Crystal & Space group & System & experiment & Theory & Result \\
\hline
Pb3O4 & P42/mbc & - & band gap 2.14 eV (red lead) & B3LYP & calculated largest energy gap near the Fermi level 2.475 eV; calculated HOMO-LUMO energy gap ΔE_HL 2.475 eV \\
Ti4CuAl3 & R3m & (11-20) surface, 4.3 Å film & - & PET-OMAD-S (machine-learned potential) & surface energy γ 1.70 J/m² \\